We ran r2SCAN+rVV10 on the reaction Ga-O + H2S → Ga-SH + H-O of one molecule with one Ga-O bond in Ga2O3 in non-crystalline form (scission of a representative 1.85 Å bond, with 5 O around the attacked gallium and 2 Ga subtending 126° at the leaving oxygen) (remark: a learned potential made the glass) and found that its theoretical HOMO–LUMO gap at Γ of the initial molecule-free cell is 2.53 eV and its theoretical Γ–Γ gap of the periodic cell at the reactant-complex geometry is 2.44 eV.
When the reaction Zn-O + NH3 → Zn-NH2 + H-O of one molecule with one Zn-O bond in Zn2SiO4 in non-crystalline form (one 2.01 Å target bond screened for a low TS and a low product, attacked Zn coordinated by 4 O, leaving O coordinated by 1 Si and 2 Zn at 94° and 143° to the bond) is calculated with PBE0-D3(BJ) on r2SCAN+rVV10 geometries (remark: a learned potential made the glass), the theoretical HOMO–LUMO gap at Γ of the initial molecule-free cell is 4.80 eV, the theoretical Γ–Γ gap of the periodic cell at the reactant-complex geometry is 4.92 eV and the theoretical Eg (supercell, Γ, product state) is 4.84 eV.
When the reaction Sr-O + H2 → Sr-H + H-O of one molecule with one Sr-O bond in SrTiO3 in non-crystalline form (for one 2.55 Å bond chosen for a low-energy transition state, attacked Sr bonded to 8 O, leaving O bonded to 2 Ti and 2 Sr at 99°, 118° and 155° to that bond) is calculated with PBE0-D3(BJ) on r2SCAN+rVV10 geometries (remark: a learned potential made the glass; reducing the cations instead may be far more favourable; the attacked bond doesn't fully break), the theoretical zone-centre energy gap of the cell at the reaction's saddle point is 5.52 eV and the theoretical Eg (supercell, Γ, product state) is 4.85 eV.
We ran PBE0-D3(BJ) on r2SCAN+rVV10 geometries on the reaction Si-C + HCl → Si-Cl + H-C of one molecule with one Si-C bond in amorphous SiC:H with a hydrogen content of 42 at.% (simulation cell Si40C44H60) (at one 1.9 Å bond chosen for a low-lying TS, where the attacked Si has 4 C neighbors and the leaving C has 4 Si, at 84°, 104° and 136° to the bond) (remark: the glass is a bond-switching model) and found that its theoretical HOMO–LUMO gap at Γ of the initial molecule-free cell is 4.57 eV, its theoretical Γ–Γ gap of the periodic cell at the reactant-complex geometry is 4.58 eV and its theoretical Eg (supercell, Γ, product state) is 4.59 eV.
When the reaction Si-C + H2S → Si-SH + H-C of one molecule with one Si-C bond in H-free a-SiO_xC_y with 9 at.% C (cell composition Si42C10O64) (one site selected for low TS energy, d(Si–C) = 1.94 Å, attacked Si with 3 O and 1 C neighbors, leaving C with 4 Si, ∠Si–C–Si = 106°, 110°, 114° from the attacked bond) is calculated with r2SCAN+rVV10 (remark: the glass is a bond-switching model), the theoretical HOMO–LUMO gap at Γ of the initial molecule-free cell is 5.45 eV, the theoretical Γ–Γ gap of the periodic cell at the reactant-complex geometry is 4.25 eV, the theoretical zone-centre energy gap of the cell at the reaction's saddle point is 3.87 eV and the theoretical Eg (supercell, Γ, product state) is 5.00 eV.
When the reaction La-O + H2 → La-H + H-O of one molecule with one La-O bond in amorphous La2O3 (at one 2.31 Å bond picked as typical, with the attacked La bonded to 5 O, and the leaving O to 4 La at angles of 98°, 103° and 124° to the bond) is calculated with PBE0-D3(BJ) on r2SCAN+rVV10 geometries (remark: a learned potential made the glass; the attacked bond doesn't fully break), the theoretical zone-centre energy gap of the cell at the reaction's saddle point is 5.71 eV and the theoretical Eg (supercell, Γ, product state) is 5.60 eV.
We ran PBE0-D3(BJ) on r2SCAN+rVV10 geometries on the reaction Si-N + HBr → Si-Br + H-N of one molecule with one Si-N bond in silicon-rich hydrogenated amorphous silicon nitride (SiN:H) with 13% H (modelled as Si52N56H16) (at one 1.75 Å bond picked as typical, with the attacked Si bonded to 1 H and 3 N, and the leaving N to 3 Si at angles of 108° and 133° to the bond) (remark: the glass is a bond-switching model; the highest of 2 saddles) and found that its theoretical zone-centre energy gap of the cell at the reaction's saddle point is 4.04 eV.
We ran PBE0-D3(BJ) on r2SCAN+rVV10 geometries on the reaction Si-O + HF → Si-F + H-O of one molecule with one Si-O bond in amorphous La2Si2O7 (at one 1.66 Å bond picked as typical, with the attacked Si bonded to 4 O, and the leaving O to 2 Si at an angle of 118° to the bond) (remark: a learned potential made the glass; the attacked bond doesn't fully break) and found that its theoretical Eg (supercell, Γ, product state) is 6.90 eV.
We ran PBE0-D3(BJ) on r2SCAN+rVV10 geometries on the reaction Si-N + HBr → Si-Br + H-N of one molecule with one Si-N bond in Hf2Si2O5N2 in non-crystalline form (at one Si–N bond (1.69 Å) chosen for its low-lying transition state, where the attacked Si has 3 O and 1 N neighbors and the leaving N has 1 Si and 3 Hf, at 95°, 97° and 138° to the bond) (remark: a learned potential made the glass) and found that its theoretical HOMO–LUMO gap at Γ of the initial molecule-free cell is 4.96 eV.
We ran PBE0-D3(BJ) on r2SCAN+rVV10 geometries on the reaction Si-O + CH3OH → Si-OCH3 + H-O of one molecule with one Si-O bond in organosilicate glass (SiCOH) with one methyl group to three Si (modelled as Si30C10O55H30) (at one 1.64 Å bond picked as typical, with the attacked Si bonded to 3 O and 1 C, and the leaving O to 2 Si at an angle of 132° to the bond) (remark: the glass is a bond-switching model) and found that its theoretical HOMO–LUMO gap at Γ of the initial molecule-free cell is 7.95 eV, its theoretical Γ–Γ gap of the periodic cell at the reactant-complex geometry is 7.28 eV, its theoretical zone-centre energy gap of the cell at the reaction's saddle point is 7.26 eV and its theoretical Eg (supercell, Γ, product state) is 7.91 eV.
We ran PBE0-D3(BJ) on r2SCAN+rVV10 geometries on the reaction In-O + H2 → In-H + H-O of one molecule with one In-O bond in In2O3 in non-crystalline form (one representative bond of length 2.11 Å between the attacked In (bound to 5 O) and the departing O (bound to 4 In, at 99°, 117° and 126° to the bond)) (remark: a learned potential made the glass) and found that its theoretical HOMO–LUMO gap at Γ of the initial molecule-free cell is 2.84 eV and its theoretical Γ–Γ gap of the periodic cell at the reactant-complex geometry is 2.94 eV.